Simulation summary

With r²SCAN+rVV10, we obtain for an anatase cell of 8 TiO2 units with 3 of its titanium atoms replaced by silicon (P2, one SQS, σ_ij = 0, ideal anatase frame with a ≤ b) (remark: not checked against measurements) a lattice parameter along the a axis of 3.668 Å, a cell length b of 3.668 Å, a cell parameter along the c axis of 9.101 Å, a volume per formula unit of 30.62 Å3 and a largest cell-angle deviation Δθ_max from 90° of 0.2 °.
Calculations on tetragonal (P42/nmc) Hf0.5Zr0.5O2 doped with Sc on 6.25% of the cation sites, with compensating vacancies on 1.56% and uncompensated vacancies on 3.12% of the O sites (cell and ions relaxed to zero stress, single Hf15Zr15Sc2O61 SQS cell) with r²SCAN+rVV10 (remark: the tetragonal cell is distorted, and is tetragonal only on average) yield a mean Born charge of scandium of 3.93 e, a mean Born charge of hafnium of 5.34 e, a mean Born charge of zirconium of 5.08 e and a mean Born charge of oxygen of -2.69 e.
Calculations on the isolated neutral Ag–I diatomic system (zero of energy at infinitely separated atoms, lowest electronic state obtained) with scalar-relativistic ωB97M-V (remark: not checked against measurements) yield an interaction energy at a separation of 0.35 Å of 9223.3 eV, an interaction energy at a separation of 0.4 Å of 6408.8 eV, an interaction energy at a separation of 0.45 Å of 4651.9 eV, an interaction energy at a separation of 0.5 Å of 3458.9 eV, an interaction energy at a separation of 0.6 Å of 1964.3 eV and an interaction energy at a separation of 0.7 Å of 1140.8 eV.
With a collision-limit estimate on ωB97M(2)//PBE0-D3(BJ), we obtain for the gas-phase reaction Mo(NEtMe)5 → Mo(NEtMe)4 + NEtMe (remark: not checked against measurements) a log10 of an upper bound on the high-pressure rate constant in s⁻¹ at 200 °C of 6.3, a log10 of an upper bound on the high-pressure rate constant in s⁻¹ at 300 °C of 8.6 and a log10 of an upper bound on the high-pressure rate constant in s⁻¹ at 400 °C of 10.3.
With LAK ΔSCF on r²SCAN geometries, we obtain for a Ga atom (with a share of the trapped electrons; neighbours O at 1.84, 1.92 and 1.92 Å; nearest metal Zn at 2.51 Å; 1.67 Å from the defect) at an O vacancy (charge 0; the missing O was bonded to 1 In, 2 Ga and 1 Zn; nearest metals Ga at 1.7 Å, Zn at 1.8 Å, In at 2.4 Å, Ga at 2.5 Å and Ga at 3.4 Å) in reduced-density amorphous InGaZnO4 (ρ = 5.53 g cm⁻³) (remark: not checked against measurements; a learned potential made the glass) a core-electron binding energy shift ΔCEBE of Ga 2p from the Ga mean in the defect-free film of -0.72 eV.
Calculations on the gas-phase reaction TaBr5 + NH3 → TaBr4(NH2) + HBr with transition-state theory on r²SCAN-D4//PBE0-D3(BJ) (remark: not checked against measurements; the barrier from the reactants' complex may be much higher) yield a log10(k_obs/s⁻¹) under pseudo-first-order conditions, 100 Pa co-reactant, 200 °C of -0.3, a log10(k_obs/s⁻¹) under pseudo-first-order conditions, 100 Pa co-reactant, 300 °C of 0.2 and a log10(k_obs/s⁻¹) under pseudo-first-order conditions, 100 Pa co-reactant, 400 °C of 0.5.
With PBEsol ΔSCF on r²SCAN+rVV10 geometries, we obtain for a Si atom (bonded to H and 3 C) of intact adsorbed SiHMe3 on Ru(0001)-p(2×2)-O (θ = 1/4, hcp sites) (adsorption density 0.99 nm⁻²) (remark: not checked against measurements; at best metastable, as a reacted form is lower) a core-level Si 2p3/2 binding-energy shift (relative to Si bonded to H and 3 C in gaseous SiHMe3, after adding the adsorbate-free surface's work function) of -0.41 eV.
Calculations on the band of the Si-H stretch of SiH bonded to three Si (5 modes per cell) at the reacting site before the step Si-H* + SiMe3(NMe2) → Si-SiMe3* + HNMe2 on fully H-covered Si(111) surface (one terminal H per first-layer Si) (cell area 1.2 nm²) with PBEsol yield an intensity-weighted mean harmonic frequency of 2090 cm⁻¹.
With RPBE//r²SCAN+rVV10, we obtain for the etch step NF3(g) → F (on 1 Mg) + NF2 (on 3 Mg and 1 O) (NF3 breaking its N-F bond) on bare (100) surface of MgO (1.41 nm² surface cell) (remark: not checked against measurements) an intrinsic activation barrier (referenced to the adsorbed reactants) of 1.07 eV, a ΔE_TS vs. isolated reactants of 1.22 eV, a reverse activation energy of 1.37 eV and an overall activation barrier ΔE‡ (largest uphill difference between any state and a subsequent one) of 1.22 eV.
Calculations on the reaction Mo((CH3)3CN)2(N(CH3)2)2(g) + 8 CH3OH(g) → Mo(s) + 2 HN(CH3)2(g) + 8 HCHO(g) + N2(g) + 8 CH4(g) with RPBE//rev-vdW-DF2 (remark: this method missed its lab check, putting depositions too far uphill) yield an electronic reaction energy ΔE_r of 1.66 eV, a free energy change of the reaction at 200 °C, 1 bar of each gas of -6.29 eV, a free energy change of the reaction at 300 °C, 1 bar of each gas of -7.68 eV and a free energy change of the reaction at 400 °C, 1 bar of each gas of -9.05 eV.
Calculations on an O atom (bonded to 3 In and 1 Zn; 2.28 Å from the defect) at interstitial H (charge +1; as a hydroxyl; nearest metals Zn at 2.5 Å, In at 2.6 Å, In at 2.6 Å, Zn at 2.6 Å and Zn at 2.9 Å) in amorphous In-Zn oxide (In:Zn = 1:1) with LAK on r²SCAN geometries (remark: such values missed their lab check; a learned potential made the glass; includes a lasting rearrangement of the glass) yield an oxygen-17 quadrupolar coupling C_Q of -1.84 MHz.
With PBEsol ΔSCF on r²SCAN+rVV10 geometries, we obtain for an F atom (bonded to Al of the surface; accepting an H bond from O; one of 2 alike) of reacted ClF3 (split into ClFO (with O from the slab, with no bond to the surface) and 2 × F (on Al)) on a-Al2O3 functionalized with OH at 7.2 groups/nm² (adsorption density 0.90 nm⁻²) (remark: its lab check passed, but had no case like this; one small patch, and a learned potential made the glass; the surface is metastable, as it has a lower form; other products may be lower) a F 1s binding energy (referenced to the vacuum level of the adsorbate-free surface, calibrated to one measured line) of 688.97 eV.
Calculations on a surface F atom (bonded to 2 Y; level with the surface's top heavy atom; one of 2 alike) of fluorinated bixbyite Y2O3(111) surface (3.1 bridging F/nm²) with r²SCAN on r²SCAN+rVV10 geometries yield a Bader atomic charge q(F) in the electronic ground state of -0.86 e and a final-state partial charge on F from Bader analysis, including the charge of the core hole of -0.03 e.
Calculations on a Cl atom (bonded to Al) of intact adsorbed AlCl3 on bare Cu(111) (coverage 1.14 per nm²) with r²SCAN+rVV10 yield a bond distance R(Cl–Al) of 2.11 Å and a perpendicular height above the outermost heavy atom of the adsorbate-free substrate of 3.3 Å.
Calculations on gaseous CuC3F5O2 in the saturated vapor over solid Cu4(C3F5O2)4 (C3F5O2 has SMILES O=C([O-])C(F)(F)C(F)(F)F) (crystalline molecular solid, P-1, 2 formula units per primitive unit cell, crystallographic disorder removed in the model) with r²SCAN+rVV10//rev-vdW-DF2 (remark: the same calculation in rev-vdW-DF2 missed its lab check on differences between like compounds; melting and decomposition are ignored; the crystal's bond lengths may be wrong, to judge by measurements; a very soft mode may overstate the entropy and pressure) yield an amount fraction at the temperature at which the equilibrium vapour pressure is 1 Torr of 2.7e-11.
With BEEF-vdW on rev-vdW-DF2 geometries, we obtain for an ordered monolayer of the carboxylic acid C12H22O2 (R-COOH → RCOO* + H*, R = undec-10-enyl, H* on a surface anion) on bare (-111)-oriented monoclinic HfO2 surface (remark: this kind of calculation missed its lab check) a surface coverage giving the lowest energy per molecule, out of 2.29 and 4.58 of 2.29 molecules/nm².
With RPBE//r²SCAN+rVV10, we obtain for the reaction HCl(g) → Cl* + H* (dissociative adsorption) at the two atoms of one dimer (bare As and bare As) on clean GaAs(001) with the c(4×4)β reconstruction (central dimer of the block, 1.28 nm² surface cell) (remark: not checked against measurements) an adsorption energy before reaction, E(adsorbed) − E(separated) of 0.05 eV and a reaction energy relative to the separated reactants of 0.90 eV.
With CCSD(T)//ωB97X-D3(BJ), we obtain for the gas-phase dissociative ionization e⁻ + BMe(OH)2 → BMe(OH) + OH⁺ + 2 e⁻ (remark: not checked against measurements) a 0 K thermochemical limit for the reaction of 19.24 eV.
With ωB97M-V/SMD//B3LYP-D4 with 12 explicit outer waters, we obtain for [CuI(H2O)3](aq) (tetrahedral coordination, spin singlet) a total outer-water charge (IAO) of 0.10 e.
With r2SCAN, we obtain for an O atom (bonded to 1 In and 3 Zn; 3.87 Å from the defect) at interstitial H (charge -1; as a hydroxyl; nearest metals Ga at 2.4 Å, Zn at 2.5 Å, Zn at 2.6 Å, Ga at 2.8 Å and Ga at 3.0 Å) in In-Ga-Zn oxide (amorphous, 1:1:4 metal atomic ratio) (remark: not checked against measurements; a learned potential made the glass; it may ionize in a larger cell; metals trap two of the electrons, and in HSE06 such forms are almost never as stable as charge +1; without the cell's charged background, about 0.2 eV higher per unit of positive charge; with the core hole its sign may differ) an O 1s binding energy shift without final-state effects, relative to the O average in the defect-free film of -0.31 eV and a change in the atom's initial-state O 1s binding energy on introducing the defect of -0.09 eV.
Calculations on Cu_i in amorphous Hf2Si2O5N2 (electron chemical potential at midgap) with DD-PBE0 on r²SCAN geometries (remark: not checked against measurements; a learned potential made the glass) yield a stable charge state q of 1 e.
With ωB97M-V//ωB97X-D3(BJ), we obtain for gaseous GaMe3 (name: trimethylgallium (TMGa)) a cation relaxation energy (E_relaxed − E_neutral geometry) of -1.00 eV.
With ωB97M-V without VV10//ωB97X-D3(BJ), we obtain for gaseous HfH3 (name: hafnium trihydride) an electric dipole moment of 0.63 D.
With rev-vdW-DF2//r²SCAN+rVV10, we obtain for the reaction [C2H5O]* + Mo(NtBu)2(NMe2)2 → NMe2* + [C2H5O]Mo(NtBu)2(NMe2) (Mo(NtBu)2(NMe2)2 = bis(tert-butylimido)bis(dimethylamido)molybdenum) at a full inhibitor layer of ethanol (bound by EtOH → C2H5O* + ½ H2; 6.7 per nm²) on W(110) (clean surface) (1.48 nm² supercell) (remark: not checked against measurements; the separated products may be too high) a net reaction energy with reactants and products at infinite separation of 0.98 eV.